Simulation summary

Compound	Symmetry	Case	Method	Remark	Result
epsilon-FeSi-type NiSi	-	-	DFT (LDA)	-	near-Fermi-level density of states (DOS, window half-width ≈ 0.2 eV) 0.320 states/eV per atom
Nb6PtPd	P4/mmm	+1% biaxial strain in the (110) plane, other dimensions held	DFT-PBE	-	near-Fermi-level density of states (DOS, window half-width ≈ 0.2 eV) 1.057 states/eV per atom; E_strain 3.822 meV atom⁻¹; average in-plane stress (σxx + σyy)/2 (tensile > 0) 4.079 GPa
orthorhombic Ta1 W1	Cmmm	-4.5% uniaxial strain along [010]	rSCAN	-	near-Fermi-level density of states (DOS, window half-width ≈ 0.2 eV) 0.699 states/eV per atom; average band velocity magnitude at EF 6.735 10⁵ m/s
orthorhombic As2 Nb3 P2 Ta1	Pmm2	-	DFT-PBE	doubtful	near-Fermi-level density of states (DOS, window half-width ≈ 0.2 eV) 0.119 states/eV per atom
ThCo2Ge2	P4/nmm	spins alternating (110) planes	DFT-PBEsol	-	near-Fermi-level density of states (DOS, window half-width ≈ 0.2 eV) 0.895 states/eV per atom; electron spin polarization in an energy window around EF 8.07 %; relative energy (reference: run with ferromagnetic initial moments) 0.00 meV per Co atom
trigonal C1 N1 V1 Zr1	P3m1	-	DFT (r2SCAN)	-	near-Fermi-level density of states (DOS, window half-width ≈ 0.2 eV) 0.391 states/eV per atom; average band velocity magnitude at EF 3.627 10⁵ m/s; electron spin polarization in an energy window around EF 18.57 %; maximum atom-resolved spin moment 0.675 μB
BaLaTi2O6	Fm-3m	+2.25% shear strain between [001] and [110]	DFT (r2SCAN)	-	near-Fermi-level density of states (DOS, window half-width ≈ 0.2 eV) 0.270 states/eV per atom; E_strain 2.052 meV atom⁻¹; τ 2.347 GPa
hexagonal Mo1 S4 Ta1	P-6m2	-	rev-vdW-DF2	-	near-Fermi-level density of states (DOS, window half-width ≈ 0.2 eV) 0.394 states/eV per atom
L10 PtZn	-	-2% biaxial strain in the (001) plane	DFT-PBE	-	near-Fermi-level density of states (DOS, window half-width ≈ 0.2 eV) 0.243 states/eV per atom; average band velocity magnitude at EF 11.00 10⁵ m/s; E_strain 6.524 meV atom⁻¹; average in-plane stress (σxx + σyy)/2 (tensile > 0) -4.107 GPa
tetragonal Co2 Ni1 Pt1	I4/mmm	-	DFT-PBEsol	-	near-Fermi-level density of states (DOS, window half-width ≈ 0.2 eV) 1.110 states/eV per atom; average band velocity magnitude at EF 3.019 10⁵ m/s; electron spin polarization in an energy window around EF -68.45 %; maximum atom-resolved spin moment 1.732 μB
orthorhombic C2 Ta1 Ti1	Pmmn	+3% shear strain between [001] and [100]	rev-vdW-DF2	-	near-Fermi-level density of states (DOS, window half-width ≈ 0.2 eV) 0.298 states/eV per atom; E_strain 7.800 meV atom⁻¹; τ 7.808 GPa
As2IrCoO6	P4mm	-	rev-vdW-DF2	-	near-Fermi-level density of states (DOS, window half-width ≈ 0.2 eV) 0.509 states/eV per atom; electron spin polarization in an energy window around EF -9.79 %; maximum atom-resolved spin moment 1.145 μB